yttrium platinum antimonide (YPtSb) (P6_3mc, #186), element: Sb | PBEsol, harmonic | Sb RMS thermal displacement per Cartesian direction at 298 K from PBEsol 0.074 Å